Simulation summary

| compound | space group | method | plasma frequency [eV] | rms Fermi velocity [×10⁵ m/s] | resistivity times mean free path [×10⁻¹⁶ Ω m²] | lowest plasma frequency [eV] | highest plasma frequency [eV] | resistivity times mean free path along best axis [×10⁻¹⁶ Ω m²] |
|---|---|---|---|---|---|---|---|---|
| Al₂GaY₈ | C2/m, no. 12 | r2SCAN | 1.53 | 1.78 | 41.2 | 1.45 | 1.66 | 35.8 |
| AgPt₂B₂ | I4/mmm, no. 139 | r2SCAN | 5.92 | 8.46 | 12.5 | 3.97 | 6.69 | 9.93 |
| WNb₉O₂₅ | C2, no. 5 | r2SCAN+U | 0.56 | 1.04 | 218 | 0.39 | 0.80 | 125 |
| AuCuPd₂Sc₄ | R-3m, no. 166 | r2SCAN | 5.37 | 5.46 | 9.90 | 5.34 | 5.44 | 9.73 |
| ZnCa₂Sr | Cmcm, no. 63 | r2SCAN | 2.84 | 3.37 | 22.9 | 2.31 | 3.20 | 19.2 |
| Ga₂MnTi | P4/mmm, no. 123 | r2SCAN | 5.05 | 5.26 | 10.6 | 4.79 | 5.17 | 10.2 |
| Zr₃Mg₅ | Cmmm, no. 65 | r2SCAN | 2.50 | 2.82 | 24.3 | 1.79 | 3.25 | 15.5 |
| InCuMg₃ | C2/m, no. 12 | r2SCAN | 6.01 | 9.36 | 13.6 | 5.12 | 6.92 | 10.7 |